Computed values

Mn4P6ON12 (I-43m) by r2SCAN shifted to the HSE06 gap -> onset of direct absorption at 10 per μm 4.98 eV, direct absorption at 589 nm 0.00 per μm, efficiency of an ideal solar cell 0.5 μm thick by direct absorption 0.0 %
cubic BaF2 (Fm-3m, No. 225) by r2SCAN shifted to the HSE06 gap -> onset of direct absorption at 10 per μm 9.39 eV, direct absorption at 589 nm 0.00 per μm, efficiency of an ideal solar cell 0.5 μm thick by direct absorption 0.0 %
CsBC3ClF9 (P213, No. 198) by r2SCAN shifted to the HSE06 gap -> onset of direct absorption at 10 per μm 9.63 eV, direct absorption at 589 nm 0.00 per μm, efficiency of an ideal solar cell 0.5 μm thick by direct absorption 0.0 %
ScLaF6 (Fm-3m, No. 225) by r2SCAN shifted to the HSE06 gap -> onset of direct absorption at 10 per μm 9.63 eV, direct absorption at 589 nm 0.00 per μm, efficiency of an ideal solar cell 0.5 μm thick by direct absorption 0.0 %
HoHO (F-43m, No. 216) by r2SCAN shifted to the HSE06 gap -> onset of direct absorption at 10 per μm 5.48 eV, direct absorption at 589 nm 0.00 per μm, efficiency of an ideal solar cell 0.5 μm thick by direct absorption 0.0 %
CuNaFr2F6 (Fm-3m, No. 225) by r2SCAN shifted to the HSE06 gap -> onset of direct absorption at 10 per μm 4.11 eV, direct absorption at 589 nm 0.00 per μm, efficiency of an ideal solar cell 0.5 μm thick by direct absorption 0.2 %
NpInK2O6 (Fm-3m, No. 225) by r2SCAN shifted to the HSE06 gap -> onset of direct absorption at 10 per μm 3.88 eV, direct absorption at 589 nm 0.00 per μm, efficiency of an ideal solar cell 0.5 μm thick by direct absorption 0.6 %
HoLiFr2Br6 (Fm-3m, No. 225) by r2SCAN+rVV10 shifted to the HSE06 gap -> onset of direct absorption at 10 per μm 5.77 eV, direct absorption at 589 nm 0.00 per μm, efficiency of an ideal solar cell 0.5 μm thick by direct absorption 0.0 %